Compound	Symmetry	Functional	Result
ZrSn2Se4	Pbam	r2SCAN with spin–orbit coupling	r2SCAN gap with the coupling 0.70 eV
MnPd2Au	Fm-3m	r2SCAN with spin–orbit coupling	magnetic anisotropy constant -2.56 MJ/m³; magnetic anisotropy energy -1.0 meV per magnetic atom
Sr2RaF6	I4/mmm	r2SCAN with spin–orbit coupling	valence spin splitting 0.00 meV; valence spin splitting coefficient α 0.00 eV Å; conduction spin splitting 0.00 meV; conduction spin splitting coefficient α 0.00 eV Å
PdP2	C2/c	DFT-r2SCAN	bulk modulus 121 GPa
Zr6Ba2PCl17	I4/m	r2SCAN+rVV10	nearest neighbours (Zr–P) 2.39 Å; nearest neighbours (Zr–Cl) 2.57 Å; nearest neighbours (Ba–Cl) 3.20 Å
CoRa2B6O12	R-3	DFT-HSE06	calculated least direct gap 5.02 eV; calculated band gap with spin-orbit coupling 5.01 eV
W2Cs3Cl9	P63/mmc	DFT-HSE06	sizes of the largest moments within atomic spheres (W) 1.64 μB
GaWCo2	P4/mmm	DFT-r2SCAN	reflectance (450 nm) 49 %; reflectance (550 nm) 48 %; reflectance (633 nm) 52 %; reflectance (650 nm) 52 %
Ni9WSi2	P4/mmm	DFT-r2SCAN	states at the Fermi level per eV per atom of its element (W 5d) 1.73; states at the Fermi level per eV per atom of its element (Ni 3d) 0.62; states at the Fermi level per eV per atom of its element (Si 3p) 0.43
MnZrSi	P-62m	DFT-r2SCAN	nearest neighbours (Mn–Si) 2.49 Å; nearest neighbours (Zr–Si) 2.76 Å
SnAg6Ca2	C2/m	DFT-r2SCAN	plasma frequency 3.92 eV; rms Fermi velocity 6.44 ×10⁵ m/s; resistivity times mean free path 23.2 ×10⁻¹⁶ Ω m²; lowest plasma frequency 3.29 eV; highest plasma frequency 4.90 eV; resistivity times mean free path along best axis 17.2 ×10⁻¹⁶ Ω m²
Ba5Au6	Cmmm	DFT-r2SCAN	colour CIELAB (L*) 70; colour CIELAB (a*) 8; colour CIELAB (b*) 5; colour CIELAB (C*) 10
Rb3NI	P-1	r2SCAN+rVV10	sizes of spin moments (with spin-orbit coupling, N) 0.19 μB; net spin moment (with spin-orbit coupling) 0.58 μB per formula unit
HgNd2O4	C2/m	DFT-r2SCAN	elastic constant (C46) -4.1 GPa
ReScNa2O6	R-3	r2SCAN shifted to the HSE06 gap	refractive index at long wavelengths 2.30; electronic permittivity 5.30; refractive index at 589 nm 2.47; birefringence at long wavelengths 0.019; birefringence at 589 nm 0.033; Abbe number 9.5
Sc3MnTl3S8	R-3m	DFT-r2SCAN	states at Fermi level with spin-orbit coupling 0.03 per eV per atom